| Crystal | Space group | Functional | Remark | Result | expt. |
|---|---|---|---|---|---|
| Na4CaTeI4 | I4/mmm | r2SCAN meta-GGA | - | magnetization M 0.00 μB/atom | - |
| Mg5VO6 | P4/mmm | r²SCAN+U | - | magnetization M 0.00 μB/atom | - |
| Ba2MnAlN3 | C2/c | r2SCAN meta-GGA | - | ρ 5.09 g/cm3; energy above the convex hull of competing phases 51 meV/atom; cohesion energy 4.57 eV/atom | - |
| Y2CoSnO6 | P31m | r²SCAN+U+rVV10 | the magnetic order is undecided | magnetization M 0.10 μB/atom | - |
| NiPt5In2 | I4/mmm | r2SCAN meta-GGA | - | bulk modulus B0 210 GPa | - |
| AlB2-type ScB2 | P6/mmm | r2SCAN meta-GGA | - | ρ 3.67 g/cm3; cohesion energy 6.37 eV/atom; electronic density of states at the Fermi level N(EF) 0.283 per eV per atom | density = 3.67 g/cm³ (hexagonal) |
| ZnGaAsPo | R3m | r2SCAN meta-GGA | - | formation energy -0.31 eV/atom | - |
| VWSi2 | Cmme | r2SCAN meta-GGA | - | volume 13.5 Å³/atom | - |